DFT results

Crystal & Case & Functional & Remark & log10 of the high-pressure-limit rate constant (cm³ molecule⁻¹ s⁻¹) at 100 °C & log10 of the high-pressure-limit rate constant (cm³ molecule⁻¹ s⁻¹) at 200 °C & log10 of the high-pressure-limit rate constant (cm³ molecule⁻¹ s⁻¹) at 300 °C & log10 of the high-pressure-limit rate constant (cm³ molecule⁻¹ s⁻¹) at 400 °C \\
\hline
gas-phase abstraction Cu(P(CH3)3)(acac) + OH → Cu(P(CH2)(CH3)2)(acac) + H2O & acac: acetylacetonate & transition-state theory with Eckart tunneling on ωB97M-V//ωB97X-D3(BJ) & not checked against measurements; in ωB97M-V at 300 °C it's limited by collisions, so only an upper bound; overstated, as the saddle lies below the reactants; the pair may be trapped as a complex & -9.3 & -9.2 & -9.2 & -9.4 \\
gas-phase reaction Hf(CH3)2Cp2 + Si(NH2)4 → Hf(CH3)2(NH2)Cp + Si(NH2)3(cyclo[CHCHCHCHCH]) & second reactant: a molecular model of an amino group; surface modeled: silicon nitride & transition-state theory with Eckart tunneling on PBE0-D3(BJ)//ωB97X-D3(BJ) & not checked against measurements; another of the model's groups binds in the highest saddle, which may lie too low; a lower saddle may exist & -34.5 & -30.7 & -28.2 & -26.4 \\